crystal  symmetry  case  functional  remark  principal ²⁹Si hyperfine value (smallest in size) [MHz]  principal ²⁹Si hyperfine value (middle in size) [MHz]  principal ²⁹Si hyperfine value (largest in size) [MHz]
diamond cubic Si  Fd-3m  In at a substitutional site neighboring Cr in an interstitial position, charge 0, spin 5/2, about C3v symmetry, nucleus: Si with 4 Si at 2.32 to 2.36 Å, 4.82 Å from the atom with the most spin, mean of 3 alike  hybrid DFT (HSE06)  the isotropic part lacks core polarization  -5.38  -5.39  -6.35
α-quartz SiO2  P3221  Al on Si's site next to Hf on Si's site, charge 0, spin 1/2, about C1 symmetry, nucleus: Si with 4 O at 1.60 to 1.62 Å, 5.46 Å from the atom with the most spin  hybrid DFT (HSE06)  HSE06, which gave the structure, may spread the hole too far; the isotropic part lacks core polarization  0.31  0.96  1.00